Simulation summary

r²SCAN run on sellaite (magnesium difluoride), Ca-on-Mg substitution finished: Bader charge on Ca for defect charge state q = 0 = 1.68 e